compound & space group & case & theory & remark & result \\
\hline
AlFeO3 & Amm2 & - & optB88-vdW & not the ground state & density of states within about 0.2 eV of the Fermi level 0.485 states/eV per atom; spin polarisation near the Fermi level -66.84 %; largest spin moment on one atom 2.867 μB \\
SrCaN4 & C2 & uniaxial strain ∥ [010]: +1% & TASK & - & density of states within about 0.2 eV of the Fermi level 0.437 states/eV per atom \\
Pd2AuInSn & P3m1 & - & SCAN & - & density of states within about 0.2 eV of the Fermi level 0.393 states/eV per atom \\
Ta2NbGeSi5 & C2 & - & DFT-PBEsol & - & density of states within about 0.2 eV of the Fermi level 0.376 states/eV per atom; shear modulus (Hill average) 145.8 GPa; Young's modulus (Hill average) 347.9 GPa; Poisson's ratio (Hill average) 0.193; longitudinal speed of sound in a polycrystal 6.731 km/s; transverse speed of sound in a polycrystal 4.152 km/s \\
Pt2ZnGa2 & P-3m1 & - & DFT (LDA) & - & density of states within about 0.2 eV of the Fermi level 0.294 states/eV per atom \\
NiSi2P3 & Imm2 & +3% uniaxial strain along [100], other dimensions held & AM05 & - & density of states within about 0.2 eV of the Fermi level 0.284 states/eV per atom \\
TaPt5 & Cmmm & - & DFT-PBEsol & - & density of states within about 0.2 eV of the Fermi level 0.739 states/eV per atom \\
PtCd3 & Pmmm & on the lattice of PtAu3 & DFT-r2SCAN & - & density of states within about 0.2 eV of the Fermi level 0.263 states/eV per atom; mean Fermi velocity 11.21 10⁵ m/s; Drude plasma energy (mean over directions) 7.889 eV; resistivity times mean free path, ρλ (mean over directions) 10.20 10⁻¹⁶ Ω m² \\
Sn2GePb5 & R3m & - & DFT-r2SCAN & - & density of states within about 0.2 eV of the Fermi level 0.232 states/eV per atom \\
Y2PtSi & Amm2 & - & DFT-r2SCAN & - & density of states within about 0.2 eV of the Fermi level 0.580 states/eV per atom; mean Fermi velocity 3.304 10⁵ m/s; Drude plasma energy (mean over directions) 2.829 eV; resistivity times mean free path, ρλ (mean over directions) 23.62 10⁻¹⁶ Ω m² \\
TiV6Ga & Amm2 & in the TiNb6Ga lattice & rMS-RPBEl & - & density of states within about 0.2 eV of the Fermi level 1.488 states/eV per atom \\
RuAl5 & P-62m & - & DFT-r2SCAN & - & density of states within about 0.2 eV of the Fermi level 0.398 states/eV per atom; Drude plasma energy (mean over directions) 4.194 eV; Drude plasma energy (in the basal plane) 4.017 eV; Drude plasma energy (along c) 4.527 eV; resistivity times mean free path, ρλ (mean over directions) 15.51 10⁻¹⁶ Ω m²; resistivity times mean free path, ρλ (in the basal plane) 17.88 10⁻¹⁶ Ω m² \\
Pt2Mo-type MoNi2 & Immm & -1.5% biaxial strain in the (001) plane & DFT-r2SCAN & - & density of states within about 0.2 eV of the Fermi level 0.660 states/eV per atom; mean Fermi velocity 3.984 10⁵ m/s; energy relative to the unstrained cell 7.903 meV/atom; mean in-plane stress, positive in tension -7.128 GPa \\
BaMgCd & P-6m2 & - & revTPSS & - & density of states within about 0.2 eV of the Fermi level 1.030 states/eV per atom; mean Fermi velocity 3.730 10⁵ m/s \\
KCu4S3 & P4/mmm & - & DFT-PBEsol & doubtful: the average over energy may be far from the value at the Fermi level itself, and can even change the other way & density of states within about 0.2 eV of the Fermi level 0.461 states/eV per atom \\
Hf3SSe4Te & P3m1 & +1% [11-20] uniaxial strain, lateral dimensions fixed & HSE06+D3(BJ) & - & density of states within about 0.2 eV of the Fermi level 0.108 states/eV per atom; energy relative to the unstrained cell 0.952 meV/atom; uniaxial stress, positive in tension 1.240 GPa \\